DFT results

Q: What does HSE06 on r²SCAN geometries give for an O atom (bonded to 1 In, 2 Ga and 1 Zn; 2.83 Å from the defect) at interstitial H (charge -1; as H on metal; nearest metals In at 1.9 Å, In at 1.9 Å, Ga at 2.8 Å, Ga at 2.8 Å and Zn at 3.2 Å) in a-InGaZnO4 (remark: such values missed their lab check; a learned potential made the glass; usually not the lowest form at this charge; includes a lasting rearrangement of the glass)?
A: The quadrupole coupling C_Q of ¹⁷O is -2.52 MHz.